Calculated properties

ZrWMo2S8 [P3m1], neutral S vacancy (site 4 of 8), 36-atom cell by rVV10 => density of states within about 0.4 eV of the Fermi energy 0.254 states/eV per atom